{"compound": "ordered InTe0.25Se0.5S0.25", "space_group": "P3m1", "method": "PET-OMat-S+D3(BJ) (machine-learned potential)", "formation energy from the elements [eV/atom]": -0.4}
{"compound": "Si3GeP4SeO", "space_group": "P1", "method": "DFT-LDA", "remark": "doubtful: it includes the strain energy of another functional's geometry", "formation energy from the elements [eV/atom]": -0.5}
{"compound": "Mo1 Re1 Se8 Sn2", "space_group": "P3m1", "method": "rev-vdW-DF2", "formation energy from the elements [eV/atom]": -0.2}
{"compound": "Ba2 O6 Pb1 Zr1", "space_group": "P4/mmm", "method": "r2SCAN meta-GGA", "remark": "doubtful: it includes the strain energy of another functional's geometry", "formation energy from the elements [eV/atom]": -2.8}
{"compound": "Cs2 Cu1 F4", "space_group": "I4/mmm", "method": "SevenNet-l3i5 (machine-learned potential)", "formation energy from the elements [eV/atom]": -2.3}
{"compound": "Mg2 Nb1 O6 Sc1", "space_group": "Pmm2", "method": "DFT (PBE)", "remark": "doubtful: it includes the strain energy of another functional's geometry", "formation energy from the elements [eV/atom]": -2.7}
{"compound": "ordered HgS0.5Se0.5", "space_group": "R3m", "method": "PET-OMat-S (machine-learned potential)", "formation energy from the elements [eV/atom]": -0.2}
{"compound": "AgPO2", "space_group": "P4mm", "method": "PBE+D3(BJ)", "remark": "doubtful", "formation energy from the elements [eV/atom]": -0.5}
{"compound": "MgCd2HgTe4", "space_group": "Pm", "method": "PBE+D3(BJ)", "remark": "doubtful: it includes the strain energy of another functional's geometry", "formation energy from the elements [eV/atom]": -0.4}
{"compound": "ordered TiSi0.5Ge1.5", "space_group": "C222_1", "method": "revPBE", "remark": "doubtful: it includes the strain energy of another functional's geometry", "formation energy from the elements [eV/atom]": -0.4}
{"compound": "ordered GaTe0.5S0.5", "space_group": "Fmmm", "method": "r2SCAN meta-GGA", "formation energy from the elements [eV/atom]": -0.4}
{"compound": "ordered Ge0.125Si0.875C", "space_group": "P3m1", "method": "DFT (PBE)", "remark": "doubtful: it includes the strain energy of another functional's geometry", "formation energy from the elements [eV/atom]": -0.1}
{"compound": "Ga1 In2 N1 Sb2", "space_group": "P3m1", "method": "DFT (PBE)", "formation energy from the elements [eV/atom]": 0.2}
{"compound": "fluorite-type SnO2", "method": "DFT (PBEsol)", "formation energy from the elements [eV/atom]": -1.6, "lab value": "SnO2 (P42/mnm): formation enthalpy = -138.1 kcal/mol (291 K)"}
{"compound": "PtCoSi", "space_group": "P63/mmc", "method": "optB88-vdW", "formation energy from the elements [eV/atom]": -0.3}
{"compound": "As1 Cl1 Cu1 Ga1", "space_group": "I2_12_12_1", "method": "DFT (PBE)", "formation energy from the elements [eV/atom]": -0.3}
{"compound": "Br6 K1 Rb1 Se1", "space_group": "P4_2/mmc", "method": "DFT (PBE)", "formation energy from the elements [eV/atom]": -1.0}
{"compound": "CaCu5-type GdCo5", "method": "r2SCAN meta-GGA", "remark": "doubtful: it includes the strain energy of another functional's geometry", "formation energy from the elements [eV/atom]": 0.0}
{"compound": "S2 Ta1 Te2 W1", "space_group": "P-6m2", "method": "revTPSS", "remark": "doubtful: it includes the strain energy of another functional's geometry", "formation energy from the elements [eV/atom]": -0.6}
{"compound": "ordered Mg0.375Zn0.625S", "space_group": "Pm", "method": "r2SCAN meta-GGA", "formation energy from the elements [eV/atom]": -1.2}
{"compound": "ordered Cd0.8Hg0.2Te", "space_group": "R3m", "method": "DFT (PBEsol)", "formation energy from the elements [eV/atom]": -0.3}
{"compound": "ordered Cd0.25Hg0.75S0.5Te0.5", "space_group": "Cmm2", "method": "r2SCAN meta-GGA", "remark": "doubtful", "formation energy from the elements [eV/atom]": -0.3}
{"compound": "Ba1 O6 Ru2 Sn1", "space_group": "Imm2", "method": "DFT (PBE)", "formation energy from the elements [eV/atom]": -1.3}
{"compound": "C5 Ge1 Si5 Sn1", "space_group": "P3m1", "method": "DFT (PBEsol)", "formation energy from the elements [eV/atom]": 0.2}